Simulation summary

[HSE06] •Si≡(Ge,O,Si) dangling bond near the interface of the HfO2/SiO2/Si0.75Ge0.25(001) stack with the Si0.75Ge0.25 strained to Si, 0.6 Å inside Si0.75Ge0.25 from interface 1, the top Si0.75Ge0.25 (001) surface capped by SiO2 (remark: one site in one model; shallow levels aren't counted): stable charge with the Fermi level at the VBM of Si0.75Ge0.25 = 1 e, stable charge with the Fermi level at the CBM of Si0.75Ge0.25 = 0.00 e
[HISS] Si vacancy (V_Si) near the interface of a coherent Si0.75Ge0.25 film on Si(001), interface 1, 3.4 Å into Si0.75Ge0.25, 4×Si coordination (remark: one site in one model; shallow levels aren't counted; a nearby site is lower; a lower state of another sort isn't counted): stable charge with the Fermi level at the VBM of Si0.75Ge0.25 = 1 e, stable charge with the Fermi level at the CBM of Si0.75Ge0.25 = -2 e